Relaxed structures from a DFT study of the recoil ejection of AlF from the surface of initially bare α-Al2O3(0001), then modified (O replaced by 2 F: 7.3 per nm²); 3 Al-F and 1 F-Al bonds to the surface and whose Al lies 1.30 Å below the highest atom

They can include metastable forms, forms that only their symmetry keeps from distorting, and reference structures, such as a clean host or a free molecule. Many lattices were held, and may come from another functional. Learned potentials proposed many of the starting structures, and made any amorphous part.

A slab (56 Al, 20 F and 74 O atoms), relaxed in r2SCAN with the first 35 atoms held:
150
Lattice="12.5758 0 0 -6.2879 10.891 0 0 0 23.1" pbc="T T F"
Al 0.001 0 2
Al 8.085 1.556 2
Al 3.594 3.112 2
Al -0.897 4.668 2
Al 7.187 6.224 2
Al 2.696 7.78 2
Al -1.796 9.335 2
O 11.002 0.59 2.137
O 1.299 1.069 2.137
O 3.871 1.453 2.137
O 6.511 2.146 2.137
O 9.383 2.625 2.137
O -0.621 3.009 2.137
O 2.019 3.702 2.137
O 4.892 4.181 2.137
O 7.464 4.565 2.137
O -2.472 5.258 2.137
O 0.401 5.737 2.137
O 2.972 6.121 2.137
O 5.612 6.814 2.137
O -4.091 7.293 2.137
O -1.519 7.677 2.137
O 1.121 8.369 2.137
O 3.994 8.848 2.137
O 6.565 9.233 2.137
O -3.37 9.925 2.137
O -0.498 10.404 2.137
O 2.074 10.789 2.137
Al 5.391 1.038 3.002
Al 0.899 2.594 3.002
Al 8.984 4.149 3.002
Al 4.492 5.705 3.002
Al 0.001 7.261 3.002
Al -4.491 8.817 3.002
Al 3.594 10.373 3.002
Al 2.699 0.52 3.278
Al 10.782 2.077 3.267
Al 6.285 3.631 3.275
Al 1.797 5.181 3.275
Al -2.69 6.746 3.268
Al 5.389 8.297 3.268
Al 0.896 9.852 3.267
O 4.286 0.067 4.283
O 6.789 0.56 4.287
O 9.592 0.936 4.28
O -0.215 1.619 4.28
O 2.3 2.106 4.288
O 5.111 2.489 4.292
O 7.859 3.185 4.28
O 10.378 3.676 4.283
O 0.613 4.034 4.28
O 3.384 4.728 4.282
O 5.889 5.237 4.288
O 8.7 5.607 4.278
O -1.12 6.287 4.277
O 1.4 6.772 4.265
O 4.215 7.154 4.283
O 6.975 7.846 4.282
O -3.091 8.333 4.284
O -0.284 8.713 4.274
O 2.476 9.401 4.271
O 4.994 9.893 4.276
O -4.773 10.267 4.284
Al 0.009 0.002 5.147
Al 8.066 1.565 5.146
Al 7.189 6.232 5.122
Al 2.694 7.758 5.143
Al 3.595 3.111 5.162
Al -0.893 4.669 5.164
Al -1.791 9.337 5.162
Al 5.383 1.041 5.632
Al 0.914 2.594 5.626
Al 8.976 4.184 5.597
Al 4.49 5.695 5.636
Al -0.002 7.229 5.593
Al -4.462 8.818 5.613
Al 3.583 10.369 5.572
O 11.198 0.475 6.434
O 9.169 2.526 6.421
O 7.446 4.797 6.447
O 0.202 5.598 6.431
O 1.314 8.233 6.414
O 3.761 8.745 6.426
O -3.157 9.827 6.445
O 8.37 0.127 6.47
O 1.092 0.963 6.506
O 3.877 1.663 6.49
O 6.697 2.016 6.518
O -0.646 3.21 6.459
O 2.219 3.583 6.47
O 4.73 4.078 6.493
O -2.301 5.147 6.5
O 2.979 6.323 6.471
O 5.802 6.754 6.509
O 8.312 7.181 6.496
O -1.486 7.914 6.461
O 6.563 9.422 6.458
O -0.655 10.3 6.488
Al 10.728 2.07 7.178
Al 5.294 8.374 7.319
Al 0.938 9.788 7.252
Al 2.689 0.484 7.43
Al 1.752 5.172 7.435
Al -2.606 6.799 7.445
Al 6.324 3.622 7.454
Al 7.184 6.227 7.643
Al 3.607 3.107 7.72
Al 2.664 7.724 7.742
Al 6.322 10.827 7.745
Al 8.099 1.595 7.752
Al -0.925 4.667 7.776
Al -1.741 9.314 7.773
F 8.705 5.712 8.508
F 4.257 7.418 8.501
F -2.207 10.833 8.545
F 7.084 0.362 8.643
O 9.696 1.133 8.587
F -0.463 1.539 8.584
F 2.578 1.95 8.568
F 5.12 2.819 8.578
O 7.709 3.112 8.6
O 0.61 4.218 8.586
F 3.137 4.578 8.557
F 6.17 5.146 8.565
O -1.276 6.242 8.598
O 1.561 6.636 8.568
O -2.943 8.242 8.589
O -0.179 8.908 8.648
O 2.297 9.325 8.599
O 5.12 9.754 8.556
O -4.745 10.442 8.589
O 10.502 3.51 8.7
F 6.937 7.739 8.665
Al 3.651 10.366 9.335
Al 0.076 7.086 9.377
Al -4.348 8.927 9.353
Al 8.878 3.998 9.56
Al 10.828 2.085 9.878
Al 0.869 9.745 9.997
Al 0.78 4.151 10.296
F 10.963 0.475 10.583
F 9.434 2.681 10.748
F 0.136 5.718 10.716
F 0.776 8.097 10.708
F 2.454 10.332 10.702
F -0.457 2.958 10.773
F 8.589 5.033 10.822
F -4.575 8.79 10.971
F -0.192 10.546 10.983
F 2.108 3.779 11.175
